Simulation summary

KSnI2Br (Amm2), at 3 GPa | r²SCAN | longest distance from Br to its first shell of neighbours 3.395 Å | change in volume -14.11 %
Br4Sn (P2_1/c, monoclinic), external pressure of 4 GPa | r2SCAN+D3(BJ) | longest distance from Br to its first shell of neighbours 2.443 Å | change in volume -20.75 %
ordered CsPbCl0.5Br2.5 (Fmm2, orthorhombic) | GGA-PBEsol | longest distance from Br to its first shell of neighbours 2.976 Å
Br2Sn (Pnma, orthorhombic), (001) in-plane biaxial strain of -1.2% | rev-vdW-DF2 | longest distance from Br to its first shell of neighbours 2.921 Å | strain normal to the (001) plane 1.482 %
Na4AgF3Br2 (Immm), +2% uniaxial strain along [010] | GGA-PBEsol | longest distance from Br to its first shell of neighbours 3.000 Å | mean transverse strain -0.370 %
NbCl2Br2 (Cm), at 1.5 GPa | PBE+D3(BJ) | longest distance from Br to its first shell of neighbours 2.663 Å | change in volume -7.094 %
BrIn (Cmcm, orthorhombic), external pressure of 4.5 GPa | r²SCAN | longest distance from Br to its first shell of neighbours 3.138 Å | change in volume -14.74 %
BrCsGeI2 (Pmmm, orthorhombic), +1% strain applied along the [100] axis | GGA-PBE | longest distance from Br to its first shell of neighbours 2.762 Å | mean transverse strain -0.170 %
Br2Pb (Cmce, orthorhombic), (001) in-plane biaxial strain of +1% | rev-vdW-DF2 | longest distance from Br to its first shell of neighbours 3.066 Å
Li5Cl4Br (Immm), at 10 GPa | GGA-PBEsol | longest distance from Br to its first shell of neighbours 2.493 Å | change in volume -17.65 %
ordered InBr0.5I0.5 (Cm, monoclinic), (001) in-plane biaxial strain of +1% | LDA | longest distance from Br to its first shell of neighbours 3.284 Å | strain normal to the (001) plane -1.031 %
BiSeBr (Pnma), -0.8% uniaxial strain along [100] | PBE+D3(BJ) | longest distance from Br to its first shell of neighbours 3.076 Å
alpha-BrSe, external pressure of 4 GPa | rev-vdW-DF2 | longest distance from Br to its first shell of neighbours 2.550 Å | change in volume -15.25 %
ordered Ca3AsCl1.5Br1.5 (Pmmm, orthorhombic) | GGA-PBEsol | longest distance from Br to its first shell of neighbours 2.918 Å
BrNi3PSb2 (C2, monoclinic), +0.75% strain applied along the [100] axis | GGA-PBEsol | longest distance from Br to its first shell of neighbours 2.411 Å
SrHgPBr (Pmm2) | PBE+D3(BJ) | longest distance from Br to its first shell of neighbours 3.188 Å